iPrOH adsorbed on bare monoclinic HfO2(-111), molecular adsorption, coverage 0.76 nm⁻²
functional: ωB97M-V//r²SCAN+rVV10
ΔE_ads (negative means binding): -1.68 eV

Si-I, Sn-In pair (Sn_{Si}–In_{Si}), charge 0, spin 1/2, about C3v symmetry, nucleus: Si with 3 Si at 2.34 to 2.35 Å and 1 Sn at 2.52 Å, 2.52 Å from the atom with the most spin, mean of 3 alike
functional: PBEsol on HSE06 geometries
Voronoi spin population of the atom: 0.025 electrons

gas-phase dissociative ionization e⁻ + TeH(SiMe3) → TeH + SiMe3⁺ + 2 e⁻
functional: r²SCAN-D4//ωB97X-D3(BJ)
remark: not checked against measurements
thermochemical threshold E_th(0 K): 9.08 eV

a-Al2O3 slab with 7.2 surface OH per nm², reaction O-H* + MoO2Cl2 → O-MoO2Cl* + HCl at a full inhibitor layer of CF3COOH (bound by CF3COOH + OH* → C2O2F3* + H2O; 3.6 per nm²), lateral cell area: 1.11 nm²
functional: ωB97M-V//r²SCAN+rVV10
remark: not checked against measurements; one patch of a glass that a learned potential made; other bonds change too; the slab has a lower form
energy of the adsorbed products relative to the separated reactants: -0.03 eV
overall reaction energy, separated reactants to separated products: 0.09 eV